At the r²SCAN level, the nearest metal to an H on metal at interstitial H (charge -1) in low-density a-InGaZnO4 model with ρ = 4.75 g·cm⁻³ (remark: such values missed their lab check; a learned potential made the glass; most sites include a lasting rearrangement of the glass; most sites probably have a lower form) shows a magnitude of the ⁶⁷Zn quadrupole coupling constant C_Q, averaged over 7 sites where the metal is Zn of 21.6 MHz, a lower end of the range of ⁶⁷Zn C_Q magnitudes across 7 sites occupied by zinc of 13.0 MHz, a largest absolute ⁶⁷Zn quadrupole coupling constant C_Q among 7 sites occupied by Zn of 53.4 MHz and a SD (1σ) of abs(C_Q) for ⁶⁷Zn over 7 Zn sites of 14.3 MHz.

According to optB88-vdW on rev-vdW-DF2 geometries, an ordered monolayer of the thiol C4H10S (R-SH → RS* + ½ H2, R = butyl) on adsorbate-free Ta(110) surface (4.35 molecules per square nanometre, with 1 in the computational cell) (remark: not checked against measurements) has a reaction energy per molecule relative to the uncoated surface and gas-phase molecules (negative = favorable) of -3.06 eV.

At the PBEsol on r²SCAN+rVV10 geometries level, Si-substituted rutile TiO2 (1 Si_Ti per 8-f.u. cell) (P1 phase, epitaxially strained in the (101) plane to match MoO2, axes of the ideal rutile parent cell) (remark: not checked against measurements) shows a mean Z*_aa(Ti) of 4.88 e, a mean Born effective charge Z*_bb of Ti of 5.11 e, a mean Born effective charge Z*_cc of Ti of 7.08 e, a mean Z*_aa(Si) of 4.04 e, a mean Born effective charge Z*_bb of Si of 4.35 e and a mean Born effective charge Z*_cc of Si of 5.56 e.

According to r²SCAN+rVV10, the reaction Ga* + 3 F* → Ga vacancy + GaF3(g) at a top Ga atom (originally bonded to 3 F and 2 O) on fluorinated β-Ga2O3(010), with 11.6 F per nm² (1.37 nm² cell) (remark: not checked against measurements; the surface is metastable, as it has a lower form) has an etch product desorption energy of 4.97 eV.

At the RPBE on r²SCAN geometries level, one impact of a neutral 25 eV Ar atom on Si(100)-(2×1), with one Br on each dimer atom (incident along the normal, on a line that passes 0.93 Å from Br 2.1 Å above the top and 0.70 Å from Si at the top, slab at 0 K) (remark: not checked against measurements; one trajectory, not a mean) shows a net energy change of the relaxed slab plus any departed species at rest, relative to the pristine slab and the free projectile of 6.47 eV.

At the transition-state theory on r²SCAN-D4//PBE0-D3(BJ) level, the gas-phase reaction SiH3(OSiH3) → SiH2 + SiH3(OH) (remark: not checked against measurements; the saddle lies below the separated products) shows a log10 of the high-pressure-limit unimolecular rate constant k∞ in s⁻¹ at 200 °C of -22.2, a log10 of the high-pressure-limit unimolecular rate constant k∞ in s⁻¹ at 300 °C of -15.9 and a log10 of the high-pressure-limit unimolecular rate constant k∞ in s⁻¹ at 400 °C of -11.4.

According to r²SCAN + dilute-defect thermodynamics, the point defect Pd_i in palladium silicide (Pd2Si) (space group P-62m) (remark: not checked against measurements; the crystal distorts easily, so it may depend on the cell; a host atom left its site as it relaxed; may depend on the cell's size) has an effective defect formation energy in the stoichiometric compound at low temperature of 0.76 eV.

At the DLPNO-CCSD(T)/CBS//B3LYP-D4 plus ωB97M-V/SMD solvation level, Si–C acid hydrolysis by H3O⁺(aq) in SiC or SiCO modeled as a Si(OH)3-CH2SiH3 cluster (dissociative mechanism, 3 additional explicit waters, etchant concentration 1 mol/L) (remark: this method missed its lab check; in ωB97M-V/SMD it lies below a neighboring minimum, so is no barrier from that side; probably too high, as the hydronium must stay beside the bond) shows a free energy of the H-transfer transition state TS3 relative to the isolated reactants at 25 °C of 139.1 kJ/mol.

At the r²SCAN+rVV10 level, wurtzite GaN with 16.7% La on the cation sublattice ((0001) layer biaxially strained by +1%, one Ga40La8N48 quasirandom cell, no configurational averaging) (remark: this method missed its lab check) shows an ε∞ (E ⊥ c) of 6.28 and an ε_zz^∞ (z ∥ c) of 6.29.

At the detailed balance with unit sticking on rev-vdW-DF2 level, Cu(acac)2 adsorbed on Al-terminated θ-CuAl2(001) (acac: acetylacetonate) (remark: this method missed its lab check on binding energies; a bond is so stretched that an adsorbate may be little more than its pieces) shows a log10(k_d/s⁻¹) for desorption at 200 °C of -27.4, a log10(k_d/s⁻¹) for desorption at 300 °C of -19.2 and a log10(k_d/s⁻¹) for desorption at 400 °C of -13.5.

At the RPBE + harmonic transition-state theory on rescaled r²SCAN geometries and vibrations level, Cl_i migration in ditantalum nitride (Ta2N) (space group P-31m) (at rest Cl takes a site of N and pushes that atom out, in the fastest direction, within the (001) plane, under 1 bar each of HCl and H2, as if the solution stayed dilute and no compound formed) (remark: not checked against measurements; the lowest interstitial has a host atom off its site, which may take a high barrier to reach; the small cell strains the saddle, raising its energy; reaching this path from the most stable site may cost more) shows a log10 P (permeability in atoms/m/s, T = 100 °C) of -80.3, a log10 P (permeability in atoms/m/s, T = 400 °C) of -37.3 and a log10 P (permeability in atoms/m/s, T = 800 °C) of -17.2.

At the PBEsol ΔSCF on r²SCAN+rVV10 geometries level, an O atom (in C5H9O2; bonded to C, and to Si of the surface; accepting an H bond from O) of reacted acetylacetone (enol) (turned into C5H9O2 (with H from the slab, on Si)) on H-terminated Si0.5Ge0.5(100)-(2×1) (one H per dimer atom) (θ = 0.82 nm⁻²) (remark: one random arrangement of the alloy; other products may be lower) shows an O 1s binding energy (referenced to the vacuum level of the adsorbate-free surface, calibrated to one measured line) of 536.41 eV.

At the PBEsol level, the band of the rock of SiH3 bonded to O (2 modes per cell) at the reacting site before the step O-H* + O-SiH3* → (O)2SiH2* + H2 (earlier: SiH3(NiPr2) binds at O-H and loses NiPr2 as HNiPr2) on amorphous SiO2 with a surface OH density of 4.1 nm⁻² (simulation cell of 1.5 nm²) (remark: such values missed their lab check in r2SCAN+rVV10; one small patch, and a learned potential made the glass; less sure, as it couples to atoms that were held) shows an intensity-weighted average harmonic wavenumber of 702 cm^-1.

According to r²SCAN+rVV10, hydroxylated anatase TiO2(001) (4.7 terminal OH nm⁻²) after exchange of 3.1 OH nm⁻² for Br (cell area 1.28 nm²) has a no. of broken back bonds (whole cell) of 0.0.

According to r²SCAN+rVV10, tetrakis(dimethylamido)hafnium adsorbed on a full inhibitor layer of acetylacetone (enol) (bound by Hacac + OH* → C5H7O2* + H2O; 3.6 per nm²), less one molecule per cell, on amorphous Al2O3 with 7.2 OH per nm² (1.11 nm² cell) (remark: not checked against measurements; one patch of a glass that a learned potential made; the slab has a lower form) has a molecular adsorption energy (negative if bound) of -0.80 eV.

According to transition-state theory with Eckart tunneling on r²SCAN-D4//ωB97X-D3(BJ), the gas-phase reaction HfCl4 + Si(OCH3)(OSiH3)3 → Hf(CH3O)Cl3 + SiCl(OSiH3)3 (second reactant: a molecular model of a methoxy group; surface modeled: silica) (remark: not checked against measurements; another of the model's groups binds in the highest saddle, which may lie too low; overstated, as the saddle lies below the reactants) has a log₁₀ of the rate coefficient in cm³ molecule⁻¹ s⁻¹ at 100 °C in the high-pressure limit of -20.2, a log₁₀ of the rate coefficient in cm³ molecule⁻¹ s⁻¹ at 200 °C in the high-pressure limit of -19.6, a log₁₀ of the rate coefficient in cm³ molecule⁻¹ s⁻¹ at 300 °C in the high-pressure limit of -19.1 and a log₁₀ of the rate coefficient in cm³ molecule⁻¹ s⁻¹ at 400 °C in the high-pressure limit of -18.7.

According to r²SCAN, an O atom (bonded to 3 In and 1 Zn; 3.06 Å from the defect) at interstitial H (charge -1; as a hydroxyl; nearest metals Zn at 2.4 Å, Zn at 2.5 Å, In at 2.7 Å, In at 2.7 Å and In at 3.5 Å) in amorphous In-Zn mixed oxide with a molar In-to-Zn ratio of 5:1 (remark: such values missed their lab check; a learned potential made the glass; it may ionize in a larger cell; metals trap two of the electrons, and in HSE06 such forms are almost never as stable as charge +1; includes a lasting rearrangement of the glass; the sign means little, as η is near 1) has a ¹⁷O QCC (C_Q) of -3.07 MHz and an asymmetry parameter η of the electric field gradient tensor of 0.92.

At the r²SCAN+rVV10 level, isolated Sb atom on free-standing monolayer h-BN with a tetravacancy (one N and its 3 neighbours removed) whose 6 rim sites are occupied by O (as adsorbed, periodic sheet model with 68 atoms) shows a top filled electronic level, measured from the vacuum level on the side where the atom sits of -5.06 eV and a LUMO level, with the atom-side vacuum level as zero of -2.60 eV.

At the HSE06 level, VRh3 (space group Pm-3m) (remark: not checked against measurements; this method has a lower state, which isn't used) shows a ρ₀ × λ, isotropic constant electron mean free path of 10.2 ×10⁻¹⁶ Ω m².

According to r²SCAN, an In atom (bonded to 5 O; 3.91 Å from the defect) at interstitial H (charge -1; as H on metal; nearest metals Zn at 1.6 Å, Zn at 1.9 Å, Zn at 2.6 Å, Ga at 2.8 Å and Zn at 3.2 Å) in amorphous InGaZnO_x (In/Ga/Zn molar ratio 1/1/2) (remark: not checked against measurements; a learned potential made the glass; usually not the lowest form at this charge; without the cell's charged background, about 0.2 eV higher per unit of positive charge; with the core hole its sign may differ) has an initial-state indium 1s core-electron binding energy minus its mean value in the film without defects of -0.04 eV and an initial-state ΔBE(In 1s) vs. the same atom without the defect of -0.03 eV.

According to scalar-relativistic CCSD(T), an isolated neutral Ga–Kr atom pair (energies in the center-of-mass system, classical scattering by the repulsive branch of the lowest state identified) (remark: not checked against measurements) has a momentum-transfer cross section at 100 eV of 4.17 Å², a momentum-transfer cross section at 300 eV of 2.51 Å², a momentum-transfer cross section at 1000 eV of 1.39 Å² and a momentum-transfer cross section at 3000 eV of 0.723 Å².

According to r²SCAN+rVV10, hexafluorobutadiene adsorbed on Ru(0001), with a full layer of H in fcc hollows (coverage 0.99 per nm², reacted: C4HF6 (with H from the surface, on Ru), 1 C-F bond opened and 1 C-F bond formed) (remark: not checked against measurements; other products may be lower) has a reactive adsorption energy from the gas (negative if exothermic) of -1.79 eV.

At the transition-state theory with Eckart tunneling on ωB97M-V//ωB97X-D3(BJ) level, SiHCl3 + BH3 → SiH2Cl2 + BH2Cl (gas-phase ligand exchange) (remark: not checked against measurements) shows a log₁₀ of the rate coefficient in cm³ molecule⁻¹ s⁻¹ at 100 °C in the high-pressure limit of -21.0, a log₁₀ of the rate coefficient in cm³ molecule⁻¹ s⁻¹ at 200 °C in the high-pressure limit of -19.3, a log₁₀ of the rate coefficient in cm³ molecule⁻¹ s⁻¹ at 300 °C in the high-pressure limit of -18.2 and a log₁₀ of the rate coefficient in cm³ molecule⁻¹ s⁻¹ at 400 °C in the high-pressure limit of -17.4.

According to PBEsol, C_i migration in rhodium (Rh) (space group Fm-3m) (path: the lowest for long-range travel) has a diffusion energy barrier of 1.83 eV.